Computed values

We ran hybrid DFT (HSE06) on interstitial Ag in Ge4Se3S (P-1) (an ordered alloy) (remark: a lower state may be missing; this method missed its lab check) and found that its q_max (stable charge states) is 1 e and its lowest stable charge state is -1 e. When layered h-Al₀.₆₇Sc₀.₃₃N (constrained flat) doped with 2.08 cat.% Hf and with C on 2.08% of the anion sites (no applied stress, one SQS realization with cell contents Al₃₁Sc₁₆HfCN₄₇) is calculated with DFT (LDA) (remark: not checked against measurements), the energy difference from the wurtzite phase, E − E_wurtzite is 34.0 meV per formula unit. When an O atom (bonded to 1 In and 2 Ga; 3.23 Å from the defect) at an O vacancy (charge +2; the missing O was bonded to 3 Ga; nearest metals Ga at 1.8 Å, Ga at 2.0 Å, Ga at 2.3 Å, Ga at 2.5 Å and Ga at 3.2 Å) in non-crystalline In-Ga oxide of metal composition In:Ga = 1:5 is calculated with HSE06 on r2SCAN geometries (remark: such values missed their lab check; a learned potential made the glass; includes a lasting rearrangement of the glass), the C_Q(¹⁷O) is 5.68 MHz. We ran PBEsol on HSE06 geometries on a defect pair of an oxygen vacancy defect and lutetium substituting for hafnium (Vac_O–Lu_Hf) in monoclinic HfO₂ (charge 0, spin 1/2, on the O site with 3 Hf at a mean 2.08 Å, about C1 symmetry, nucleus: Hf with 7 O at 2.04 to 2.25 Å, 3.38 Å from the atom with the most spin) (remark: hardly checked against measurements for such a metal; the orbital term is left out, and may be large; the isotropic part lacks core polarization) and found that its isotropic hyperfine coupling constant of ¹⁷⁷Hf is 18.1 MHz and its ¹⁷⁷Hf anisotropic hyperfine parameter b (A∥ = a + 2b) is 0.44 MHz. When interstitial F in zinc-blende CdTe (F-43m) (in the growth that favours it most, with chemical potentials relative to the elements of -3.29 eV for F) is calculated with r2SCAN+rVV10 with HSE06 band edges (remark: a lower state may be missing; not checked against measurements), the charge-state +1 formation energy (E_F at the VB maximum) is 1.21 eV, the charge-state -1 formation energy (E_F at the VB maximum) is 1.49 eV and the formation energy with the Fermi level at midgap is 0.70 eV. We ran PBEsol on r2SCAN geometries on bismuth diffusion by exchange with a vacancy in Ni₂Al₃ (#164) (Bi substituting for Ni together with an Ni vacancy as the initial state, whose lowest-energy solute-vacancy complex places Bi on an Al site) (remark: the same calculation in r2SCAN missed its lab check; an upper bound) and found that its Q at fixed vacancy concentration is 1.08 eV. We ran PBE0-D3(BJ) on r2SCAN+rVV10 geometries on one NH3 molecule in a-GeSe₂ (at the bottleneck in one periodic cell, closest contact 2.62 Å between H of the gas and Se of the glass, opening centred 2.15 Å from the nearest atom of the undisturbed structure) (remark: not checked against measurements; a learned potential made the glass; one of the path's saddles is unconfirmed, so the barrier may be too low; a lower path may be missing) and found that its permeation barrier (highest point on the lowest-barrier path through the glass, relative to the free gas) is 0.31 eV and its E_TS − E_min for diffusion (TS: highest point of the easiest path through the glass, min: lowest-energy site) is 1.53 eV. When a defect pair of gallium substituting for indium and aluminum substituting for indium (Ga_In–Al_In) in bixbyite In₂O₃ (#206) (charge +1, spin 1/2, on the In site with 6 O at a mean 2.18 Å and the In site with 6 O at a mean 2.19 Å, about C1 symmetry, nucleus: In with 6 O at 2.09 to 2.36 Å, 4.77 Å from the atom with the most spin) is calculated with r2SCAN on HSE06 geometries, the quadrupolar coupling constant C_Q of ¹¹⁵In is -206 MHz and the integrated spin magnetization in the atom's Voronoi volume is 0.001 electrons.